DFT results

CaCu4Si3 in P4/mmm
functional: r2SCAN
V/N: 15.1 Å³/atom

ordered W0.5Mo0.5Se1.5S0.5 in Pmn2_1
functional: r²SCAN+rVV10
V/N: 20.0 Å³/atom

ErCu3FeTi3O12 in R-3
functional: r²SCAN+U
V/N: 10.1 Å³/atom

PdSeS in P2_12_12_1
functional: r²SCAN+rVV10
V/N: 20.5 Å³/atom